Co5Cu3 (R-3m), +2.25% biaxial strain in the (0001) plane
functional: PBEsol
volume per atom: 11.1 Å³/atom

Si6S5 (#12)
functional: HSE06
density of states within about 0.4 eV of the Fermi energy: 0.241 states/eV per atom

RuNiPtGa (#216)
functional: SOGGA
minimum optical phonon frequency ω_min at the Γ point (imaginary modes negative): 138.6 cm^-1

InAlN2 (#164)
functional: HSE06
electron band mass: 0.22 m₀

BaZrO3 (#140)
functional: HSE06
strong-absorption onset (α = 10 μm⁻¹): 5.414 eV
reflectivity at 589 nm: 13.23 %
n(589 nm): 2.143
589 nm extinction coefficient: 0.000
n(193 nm): 2.772
193 nm extinction coefficient: 0.583

Pt3Ni2CuAl6 (#65), -2.25% biaxial strain parallel to (001), zero out-of-plane strain
functional: r2SCAN
avg. NN distance rNN: 2.545 Å
shortest bond length from Ni to its first coordination sphere: 2.530 Å
distance from nickel to the furthest atom in its first coordination sphere: 3.174 Å

FeAu2In (#47), +3% uniaxial deformation along [100]
functional: PBEsol
lattice parameter a: 4.112 Å
b-axis lattice constant: 3.969 Å
unit-cell edge length c: 4.089 Å
calculated density: 14.05 g/cm³
avg. NN distance rNN: 2.849 Å
shortest bond length from Au to its first coordination sphere: 2.849 Å

CsMnNiCl6 (P312)
functional: MACE-MPA-0 (machine-learned potential)
minimum optical phonon frequency ω_min at the Γ point (imaginary modes negative): 40.89 cm^-1

Ni2Al3 (#194), P = 6 GPa
functional: r2SCAN
lattice parameter a: 3.858 Å
unit-cell edge length c: 10.78 Å
calculated density: 4.740 g/cm³
avg. NN distance rNN: 2.351 Å
mean bond length between the Ni site and its 8 nearest neighbours: 2.400 Å
experimental value: Ni2Al3 (hexagonal, P-3m1) at ambient pressure: density = 4.76 g/cm³

Cd5BeS3Te3 (#8), ε_biax = -1.2% in the (001) plane
functional: TASK
computed band gap Eg: 2.05 eV

Co2PtSiO4 (Fmm2)
functional: HSE06
net magnetization: 0.75 μB/atom

Lu3Si7 (#65)
functional: HSE06
volume per atom: 17.7 Å³/atom